crystal & symmetry & functional & remark & onset of direct absorption at 1 per μm [eV] & computed onset above band gap [eV] & onset of direct absorption at 10 per μm [eV] & direct absorption at 589 nm [per μm] & efficiency of an ideal solar cell 0.5 μm thick by direct absorption [%] \\
\hline
InNa5Cl8 & Cmmm, No. 65 & r²SCAN+rVV10 shifted to the HSE06 gap & - & 5.32 & 0.14 & 5.70 & 0.00 & 0.0 \\
PuTlGe2Br8 & P-1, No. 2 & r²SCAN+rVV10 shifted to the HSE06 gap & - & 3.29 & 0.59 & 4.55 & 0.00 & 2.3 \\
SrAsF7 & P-1, No. 2 & r²SCAN shifted to the HSE06 gap & - & 7.32 & 0.34 & 8.94 & 0.00 & 0.0 \\
YAgSe2O8 & R-3, No. 148 & r²SCAN shifted to the HSE06 gap & - & 5.35 & 0.63 & 6.26 & 0.00 & 0.0 \\
FeYF6 & C2/m, No. 12 & r²SCAN+U+rVV10 shifted to the HSE06 gap & - & 5.63 & 0.36 & 6.12 & 0.00 & 0.0 \\
C15H15N3OS & P-1, No. 2 & r²SCAN+rVV10 shifted to the HSE06 gap & - & 3.39 & 0.09 & 3.44 & 0.00 & 1.7 \\
NaTlCa2Br6 & R3 & r²SCAN+rVV10 shifted to the HSE06 gap & - & 4.85 & 0.05 & 5.38 & 0.00 & 0.0 \\
MgH2F6 & C2/c, No. 15 & r²SCAN shifted to the HSE06 gap & - & 6.87 & 0.05 & 7.64 & 0.00 & 0.0 \\
CaZn2Br6·6H2O & C2/m, No. 12 & r²SCAN+rVV10 shifted to the HSE06 gap & - & 5.09 & 0.07 & 5.72 & 0.00 & 0.0 \\
CaLaGa3OS6 & P21 & r²SCAN shifted to the HSE06 gap & - & 4.05 & 0.24 & 4.43 & 0.00 & 0.1 \\
PbLi2SiSeS3 & Cm, No. 8 & r²SCAN shifted to the HSE06 gap & - & 2.88 & 0.09 & 3.03 & 0.00 & 5.8 \\
Be2BO3I & R-3c, No. 167 & r²SCAN shifted to the HSE06 gap & - & 5.06 & 0.10 & 5.93 & 0.00 & 0.0 \\
SmBrClF & R3m, No. 160 & r²SCAN+rVV10 shifted to the HSE06 gap & 4f levels left out & 5.30 & 0.06 & 6.41 & 0.00 & 0.0 \\
K2TlLaBr6 & R3 & r²SCAN+rVV10 shifted to the HSE06 gap & - & 4.96 & 0.15 & 5.43 & 0.00 & 0.0 \\
C13H8N4O & P-1, No. 2 & r²SCAN+rVV10 shifted to the HSE06 gap & - & 4.34 & 0.11 & 4.61 & 0.00 & 0.0 \\
ScSrCsBr6 & P-31c, No. 163 & r²SCAN+rVV10 shifted to the HSE06 gap & - & 4.97 & 0.00 & 5.02 & 0.00 & 0.0 \\
C9H6Cu3O9 & P21/m & r²SCAN+rVV10 shifted to the HSE06 gap & - & 4.03 & 0.15 & 4.86 & 0.00 & 0.0 \\
Fe3Ba5F19 & I4/m, No. 87 & r²SCAN+U shifted to the HSE06 gap & - & 5.64 & 0.92 & 6.62 & 0.00 & 0.0 \\
Sn3TiO8 & Immm, No. 71 & r²SCAN shifted to the HSE06 gap & - & 4.51 & 0.74 & 4.92 & 0.00 & 0.0 \\
SnMnGeCl6 & P-31c, No. 163 & r²SCAN+U+rVV10 shifted to the HSE06 gap & - & 3.35 & 0.07 & 3.86 & 0.00 & 2.0 \\
TbPr2K3Se6 & C2/m, No. 12 & r²SCAN+rVV10 shifted to the HSE06 gap & 4f levels left out & 3.26 & 0.62 & 3.39 & 0.00 & 2.0 \\
Cu3Se2O6Br2 & C2/m, No. 12 & r²SCAN+rVV10 shifted to the HSE06 gap & - & 2.96 & 0.24 & 3.02 & 0.00 & 4.9 \\
FrAsTeO6 & P312, No. 149 & r²SCAN shifted to the HSE06 gap & - & 5.27 & 0.65 & 5.57 & 0.00 & 0.0 \\
MoBi2O6 & Pca2_1, No. 29 & r²SCAN shifted to the HSE06 gap & - & 3.54 & 0.34 & 4.08 & 0.00 & 1.4 \\